Computed values

* Nb5B2P in I4/mcm: vdW-DF-cx density of states within about 0.4 eV of the Fermi level 0.295 states/eV per atom
* ZrVB4 in No. 191, zirconium-site hafnium (Hf_Zr), 1/4 substitution: r2SCAN meta-GGA density of states within about 0.4 eV of the Fermi level 0.327 states/eV per atom
* Cu7Zn in Fm-3m, neutral Cu-on-Zn antisite, 32-atom cell: HSE06 hybrid DFT density of states within about 0.4 eV of the Fermi level 0.222 states/eV per atom
* LaAu5 in No. 191, gold-site zinc (Zn_Au) (6-fold site), Zn doping level: 10%: MN15-L density of states within about 0.4 eV of the Fermi level 0.566 states/eV per atom